DFT (LDA) predicts that monoclinic Al3As2Sb in Cm, monoclinic (biaxially strained by +1% in the (001) plane) has an average electron effective mass of 0.34 m_e.
DFT (PBE) gives Cs3Rb2Br2I3 in I4/mmm (+2.4% uniaxial strain along [001], other dimensions held) an average electron effective mass of 0.35 m_e.
PBE+D3 predicts that tetragonal ordered Cs3Cd0.5Zn0.5Br5 in I-42m, tetragonal has an average electron effective mass of 0.46 m_e.
DFT (LDA) predicts that BiSc2AlO6 in R3 has an average electron effective mass of 0.92 m_e.
PW91 gives rhombohedral LuBiSc2O6 in R32, rhombohedral an average electron effective mass of 0.54 m_e.
DFT (LDA) predicts that monoclinic ordered Hg0.125Mg0.875S0.75Se0.25 in Cm, monoclinic has an average electron effective mass of 0.20 m_e.
DFT (PBE) gives a two-dimensional (2D) nanosheet of SnBrI (in the PbBrI lattice) an average electron effective mass of 0.30 m_e.
MS2 gives Cs2SnGeCl6 in Pm an average electron effective mass of 2.16 m_e.
DFT (PBEsol) predicts that rhombohedral caesium magnesium chloride in R-3m, rhombohedral has an average electron effective mass of 0.40 m_e.
PW91 gives orthorhombic PbGeSSe in Pmc2_1, orthorhombic (biaxially strained by -0.5% in the (010) plane) (remark: doubtful) an average electron effective mass of 0.23 m_e.
DFT (PBEsol) gives LiAlHf2O6 in Pmm2 (on the lattice of LiAlTi2O6) an average electron effective mass of 0.50 m_e.
DFT (r2SCAN) predicts that orthorhombic AlPb2NbO6 in Amm2, orthorhombic (Amm2 chemical order, 67% hetero-pairs) (remark: doubtful) has an average electron effective mass of 1.42 m_e.
GLLB-SC predicts that ZrGeSi2O8 in P3 (at 8 GPa) has an average electron effective mass of 0.68 m_e.
vdW-DF predicts that monoclinic Sc2Y3AlN6 in P2/m, monoclinic (remark: doubtful) has an average electron effective mass of 0.26 m_e.
DFT (PBEsol) gives cubic sodium wolframate (biaxially strained by +2.4% in the (001) plane) an average electron effective mass of 0.57 m_e.
WC gives CaC2-type barium dioxide an average electron effective mass of 0.55 m_e.
DFT (PBEsol) predicts that a two-dimensional (2D) nanosheet of Sb2Se2Te (biaxially strained in plane by +0.75%) has an average electron effective mass of 0.10 m_e.
DFT (PBE) gives rhombohedral GeSi5C5Sn in R3, rhombohedral (biaxially strained by +2% in the (0001) plane) an average electron effective mass of 0.36 m_e.
PBEsol+U gives tetragonal ordered PbHf0.5Ti0.5O3 in P4mm, tetragonal (biaxially strained by +1.5% in the (100) plane) an average electron effective mass of 0.33 m_e.
DFT (PBEsol) gives LuYAl2O6 in P4/mmm an average electron effective mass of 0.45 m_e.
DFT (PBE) gives tetragonal Ba3TiO5 in I4/mcm, tetragonal (remark: doubtful) an average electron effective mass of 1.47 m_e.
GLLB-SC predicts that PbZnSe2 in P3m1 has an average electron effective mass of 0.40 m_e.
LDA+U predicts that monoclinic NbVMoO8 in Cm, monoclinic has an average electron effective mass of 1.04 m_e.
DFT (r2SCAN) gives monoclinic ordered In0.75Ga0.25P in Cm, monoclinic an average electron effective mass of 0.09 m_e.